DFT results

- the reaction CH2CH* + O* → C2H2* + OH* on Ir(111): optB88-vdW//rev-vdW-DF2 (remark: the same calculation in rev-vdW-DF2 missed its lab check) E_a relative to separately adsorbed reactants 1.29 eV
- the reaction Ru(PhEt)(chd)* + O* → Ru(cyclo[CH2CHCHCHCHCH])(PhEt)* + OH* on Ru(0001) precovered with 7.5 O per nm², 1.59 nm² cell, PhEt: ethylbenzene, chd: 1,3-cyclohexadiene: r²SCAN+rVV10//rev-vdW-DF2 (remark: the same calculation in rev-vdW-DF2 missed its lab check on clean surfaces' barriers) E_a relative to separately adsorbed reactants 1.14 eV
- surface reaction Al(CH3)2(ads) + RhCl(CO)2(ads) → Al(CH3)2Cl(ads) + Rh(CO)2(ads) on Rh(111): optB88-vdW//rev-vdW-DF2 (remark: the same calculation in rev-vdW-DF2 missed its lab check) E_a relative to separately adsorbed reactants 0.30 eV
- reaction cod* + O* → cyclo[CH2CH2CHCHCH2CHCHCH]* + OH* on Cu(111), cod: 1,5-cyclooctadiene: rev-vdW-DF2 (remark: this method missed its lab check) E_a relative to separately adsorbed reactants 0.58 eV
- reaction MoCp2Cl2* + Al* → MoCp2Cl* + AlCl* on Mo(110): rev-vdW-DF2 (remark: this method missed its lab check; further bonds break past the saddle) E_a relative to separately adsorbed reactants 0.11 eV
- reaction Ti(CH3CH(CH2)CH3)(N(CH3)2)2Cl* + H* → Ti(N(CH3)2)2Cl* + CH3CH(CH3)CH3* on Al-terminated Al3Ti(110): rev-vdW-DF2 (remark: this method missed its lab check) E_a relative to separately adsorbed reactants 0.42 eV
- the reaction H2O* + I* → HI* + OH* on Al-terminated θ-CuAl2(001): r²SCAN+rVV10//rev-vdW-DF2 (remark: the same calculation in rev-vdW-DF2 missed its lab check) E_a relative to separately adsorbed reactants 0.76 eV
- surface reaction MoO2Cl2(ads) + SiCl3(ads) → MoO2Cl(ads) + SiCl4(ads) on Si-terminated Mo3Si(110): optB88-vdW//rev-vdW-DF2 (remark: the same calculation in rev-vdW-DF2 missed its lab check) E_a relative to separately adsorbed reactants 1.39 eV
- reaction Sc(acac)* + H* → Sc* + Hacac* on Al/Sc-terminated Al3Sc(111), Hacac: acetylacetone (enol), acac: acetylacetonate: optB88-vdW//rev-vdW-DF2 (remark: the same calculation in rev-vdW-DF2 missed its lab check; the saddle is only one stage's, and another may be higher; the barrier may be too low, as DFT didn't follow the whole path; DFT didn't follow the whole path) E_a relative to separately adsorbed reactants 3.65 eV
- surface reaction MoOCl4* + SiH3* ⟶ MoOCl3* + SiH3Cl* on the Si-terminated tetragonal MoSi2(112) slab: r²SCAN+rVV10//rev-vdW-DF2 (remark: the same calculation in rev-vdW-DF2 missed its lab check; the surface itself rearranges; the path may rise further; only an estimate, as no saddle converged) E_a relative to separately adsorbed reactants 0.62 eV
- step in which adsorbed AlH(CH3)2 and adsorbed RhCl3 react to give adsorbed AlH(CH3)2Cl and adsorbed RhCl2 on Al/Rh-terminated RhAl(110): optB88-vdW//rev-vdW-DF2 (remark: the same calculation in rev-vdW-DF2 missed its lab check; a bond is so stretched that an adsorbate may be little more than its pieces; the saddle is only one stage's, and another may be higher; DFT didn't follow the whole path) E_a relative to separately adsorbed reactants 0.10 eV
- the reaction RuCl4* + AlCl3* → AlCl4* + RuCl3* on Al-terminated RuAl(100): RPBE//rev-vdW-DF2 (remark: close to its periodic image, so may depend on the cell's size) E_a relative to separately adsorbed reactants 1.30 eV
- elementary step CH2CN* + O* → CHCN* + OH* on Ni(111): optB88-vdW//rev-vdW-DF2 (remark: the same calculation in rev-vdW-DF2 missed its lab check) E_a relative to separately adsorbed reactants 1.40 eV
- reaction Ti(CH3CH(CH3)O)N* + H* → TiN* + CH3CH(CH3)OH* on N/Ti-terminated TiN(100): optB88-vdW//rev-vdW-DF2 (remark: the same calculation in rev-vdW-DF2 missed its lab check; the saddle is only one stage's, and another may be higher; DFT didn't follow the whole path) E_a relative to separately adsorbed reactants 1.95 eV
- elementary step HCOOH* + O* → HCOO* + OH* on W(110): optB88-vdW//rev-vdW-DF2 (remark: the same calculation in rev-vdW-DF2 missed its lab check) E_a relative to separately adsorbed reactants 0.47 eV
- elementary step CH3CH(CH3)NC(CH3)(O)NCH(CH3)CH3* + O* → CH3CH(CH3)NC(CH3)(O)NC(CH3)CH3* + OH* on Co(0001): RPBE//rev-vdW-DF2 E_a relative to separately adsorbed reactants 1.68 eV